First-principles data

Mo(110) with 0.9 F per nm² on its terrace, etch step *MoO2F + *F → MoO2F2(g) (the Mo is an adatom, and takes F from the terrace), 1.12 nm² cell / r²SCAN+rVV10 / zero-point energy correction to the barrier height: 0.00 eV / ΔZPE of reaction with the products at infinite separation: 0.03 eV